Computed values

[RPBE ΔSCF on r2SCAN+rVV10 geometries] bare Cu(100), surface Cu atom (bonded to 8 Cu, and to Cl of the adsorbate; level with the adsorbate-free surface's top heavy atom; one of 4 alike) beside the adsorbed product of the step SiH2Cl2 → SiH2Cl* + Cl*, coverage 0.99 per nm² (remark: its lab check passed, but had no case like this; the product may have lower forms): Cu 2p3/2 binding energy (referenced to the Fermi level, calibrated to one measured line) = 932.52 eV, Cu 2p3/2 binding energy shift relative to the substrate peak = -0.29 eV